At the r²SCAN ΔSCF level, a Ga atom (with a share of the trapped electrons; neighbours O at 1.90, 1.90 and 1.95 Å; nearest metal Ga at 2.56 Å; 1.46 Å from the defect) at an O vacancy with one H 2.9 Å away (charge -1; as H on metal; the missing O was bonded to 3 Ga; the metals nearest to the vacant site are Ga at 1.5 Å, Ga at 1.6 Å, Ga at 2.1 Å, Ga at 3.1 Å and Ga at 3.5 Å) in amorphous Ga-Zn oxide (Ga:Zn = 5:1) (remark: not checked against measurements; a learned potential made the glass; metals trap two of the electrons; without the cell's charged background, about 0.2 eV higher per unit of positive charge) shows a core-electron binding energy shift ΔCEBE of Ga 2p from the Ga mean in the defect-free film of -0.38 eV.
At the r²SCAN ΔSCF level, a Ga atom (with a share of the trapped electrons; neighbours O at 1.88, 1.97, 1.97 and 2.19 Å; nearest metal Ga at 2.41 Å; 3.28 Å from the defect) at interstitial H (charge -1; as a hydroxyl; nearest metals Ga at 2.4 Å, Ga at 2.5 Å, Ga at 2.7 Å, Ga at 3.3 Å and Ga at 3.3 Å) in amorphous-phase Ga2O3 (remark: not checked against measurements; a learned potential made the glass; metals trap two of the electrons; includes a lasting rearrangement of the glass; without the cell's charged background, about 0.2 eV higher per unit of positive charge) shows a core-electron binding energy shift ΔCEBE of Ga 2p from the Ga mean in the defect-free film of -0.83 eV.